DFT results

compound	space group	system	theory	remark	result
tetragonal Lu3Sc3Ru4Al2	I4/mmm	-	PET-OMAD-S (machine-learned potential)	-	bulk modulus 108 GPa
triclinic S4O15I2	P1	Se_{I} (site 1 of 2), with 25% selenium	rVV10	-	theoretical widest gap near the Fermi level 1.534 eV; theoretical gap between filled and empty levels 0.613 eV
orthorhombic GaAl5As3Sb3	Pmm2	P_{Sb} (site 3 of 3), 1/6 substitution	AK13	-	theoretical widest gap near the Fermi level 1.853 eV; theoretical gap between filled and empty levels 1.853 eV
Ca2Ag6Zn	P-3m1	-	r2SCAN+D3(BJ)-ATM	-	theoretical band gap 0.00 eV
tetragonal In2GaAl2Sb5	I-4m2	(100) facet, 8.9 Å thick layer	HSE	-	ionization energy 4.98 eV
cubic Ni15SiAl16	Fm-3m	-	GGA-PBEsol	-	density of states within about 0.4 eV of the Fermi level 0.372 states/eV per atom
KCuF3	Pm-3m	neutral F vacancy, 40-atom cell	r²SCAN	-	mean outward shift of the defect site's first shell of neighbours -0.077 Å; largest shift of a host atom 0.169 Å
trigonal Hf3S2SeTe3	P31m	freestanding sheet, layer count 1	HSE06+D3(BJ)	-	theoretical band gap 0.50 eV
CrTe2I	C2/m	neutral Cr vacancy, 24-atom cell	r2SCAN+rVV10	doubtful	net spin moment of the cell 12.02 μB; largest spin moment on one atom 3.315 μB
Hf2S	P-3m1	(11-20) surface, 6.8 Å film	r²SCAN	-	density of states within about 0.2 eV of the Fermi level 0.596 states/eV per atom
tetragonal Cd2Hg5Te7	I-4m2	In_{Hg} (site 1 of 3), 1/10 substitution	r²SCAN	-	theoretical gap between filled and empty levels 0.000 eV
cubic Ba6ZrS8	Fm-3m	neutral Vac_{S} (5-fold site), periodic cell with 30 atoms	HSE	doubtful: the moment doesn't fit the electron count, so bands are partly filled on this k-mesh	theoretical widest gap near the Fermi level 2.025 eV; theoretical gap between filled and empty levels 0.000 eV; net spin moment of the cell 1.5 μB; largest spin moment on one atom 0.126 μB